Simulation summary

monoclinic ZnIn2O2Se2 (C2) by SevenNet-0 (machine-learned potential) -> atomic volume 22.9 Å^3/atom
cubic Ni3SnN (Pm-3m), biaxially strained by +1.5% in the (111) plane by HISS -> atomic volume 11.4 Å^3/atom
Nb4VCN4 (P-6m2) by PBEsol -> atomic volume 10.3 Å^3/atom
LaRhSiN (P4/nmm) by HSE06 -> atomic volume 16.2 Å^3/atom
tetragonal B2NP (P-4m2) by PBEsol -> atomic volume 8.6 Å^3/atom
tetragonal Na2ZnOTe (P4/mmm) by r2SCAN -> atomic volume 18.0 Å^3/atom
monoclinic YAgSn2S4 (P2/m) by LDA -> atomic volume 21.6 Å^3/atom
rhombohedral Mo2SSe2Te (R3m), biaxially strained by -2.4% in the (0001) plane by rVV10 -> atomic volume 21.0 Å^3/atom